First-principles data

Li2CaZrAs4 (lithium calcium zirconium arsenide) (No. 99), biaxially strained by -0.75% in the (110) plane by LAK -> near-Fermi-level density of states (DOS, window half-width ≈ 0.2 eV) 0.315 states/eV per atom, strain energy E_s 0.747 meV per atom, average in-plane normal stress (+ tensile, − compressive) -0.875 GPa